Computed values

r²SCAN+rVV10 gives the HF/wz-ZnO(10-10) adsorption system (3.0 molecules nm⁻², initially bare surface) (1.34 nm^2 surface supercell) (remark: from a provisional projection) a mean ICOHP of the intact back bonds to Zn before the modification (surface O bonded to 1 H of the added atoms) of -2.56 eV and a mean ICOHP of the intact back bonds to Zn after the modification (surface O bonded to 1 H of the added atoms) of -1.82 eV.